Formula	System	Method	Remark	Equilibrium trap charge state with EF at Ev of a-Si₃N₄ [e]	Stable defect charge for the Fermi level at the bottom of the conduction band of amorphous Si₃N₄ [e]
an N dangling bond (backed by two Si) near the interface of SiO2 on Si3N4 (model 2)	1.6 Å into the amorphous Si3N4 from interface 2	DFT-r2SCAN	one site in one model; shallow levels aren't counted	0.00	-1